Computed values

Task: estimate the r2SCAN result for Ra2FeO4 [C2/m].
Answer: E_form -2.31 eV atom⁻¹

Task: estimate the r2SCANh result for RbCrCl3 [Cmcm].
Answer: E_form -1.85 eV atom⁻¹

Q: What does HSE06 give for BiGeSbO6 [P312]?
A: The E_form is -1.47 eV atom⁻¹.

Task: estimate the r2SCAN result for Er2Al3Si2 [C2/m].
Answer: E_form -0.58 eV atom⁻¹

Q: What does r2SCAN+U give for MnCm2O4 [I4/mmm]?
A: The E_form is -3.03 eV atom⁻¹.

Task: estimate the PBE result for LaNi3B2 [P6/mmm].
Answer: E_form -0.31 eV atom⁻¹

Task: estimate the r2SCAN+rVV10 result for CsLa2Ni2Se2 [R-3m].
Answer: E_form -1.21 eV atom⁻¹

Task: estimate the r2SCAN result for RbCrSe [P4/nmm].
Answer: E_form -0.72 eV atom⁻¹

Task: estimate the PBE result for SrAuOBr [R3m].
Answer: E_form -1.52 eV atom⁻¹

Q: What does r2SCAN+rVV10 give for PtI4 [P3121]?
A: The E_form is -0.12 eV atom⁻¹.
Experimentally, PtI4 (phase not stated) has a formation enthalpy of -72.8 kJ/mol (298 K).

Task: estimate the r2SCAN+rVV10 result for K2AgBSe4 [P-1].
Answer: E_form -0.69 eV atom⁻¹

Q: What does r2SCAN+U give for szmikite (MnSO4·H2O)?
A: The E_form is -1.62 eV atom⁻¹.
In experiments on MnSO4·H2O (C2/c), the formation enthalpy is -1375 kJ/mol for MnSO4(H2O)1 (szmikite, 298.15 K).

Q: What does r2SCAN give for TiIrZnAl [F-43m]?
A: The E_form is -0.74 eV atom⁻¹.

Q: What does r2SCAN give for SiO2N [Fdd2]?
A: The E_form is -2.26 eV atom⁻¹.

Task: estimate the r2SCANh result for BiHfO3Br [P4/nmm].
Answer: E_form -2.44 eV atom⁻¹

Q: What does HSE06 give for Na2CuTaSe4 [Fddd]?
A: The E_form is -0.91 eV atom⁻¹.

Q: What does r2SCAN give for K2TiSe3 [Cmc21]?
A: The E_form is -1.45 eV atom⁻¹.

Q: What does PBE give for LiHSe [Ama2]?
A: The E_form is -0.65 eV atom⁻¹.

Q: What does r2SCAN give for YCoB4 [Cmmm]?
A: The E_form is -0.59 eV atom⁻¹.

Task: estimate the r2SCAN result for Ag3SrTa3O10 [Fmm2].
Answer: E_form -2.40 eV atom⁻¹

Task: estimate the PBE result for Nb2MoRh [P42/mmc].
Answer: E_form -0.17 eV atom⁻¹

Q: What does r2SCAN give for CrTi2O4 [Fd-3m]?
A: The E_form is -2.71 eV atom⁻¹.

Q: What does r2SCAN+U give for LiFe2F5 [Cmcm]?
A: The E_form is -2.63 eV atom⁻¹.

Q: What does PBE give for CsH4IF4 [I-42m]?
A: The E_form is -1.56 eV atom⁻¹.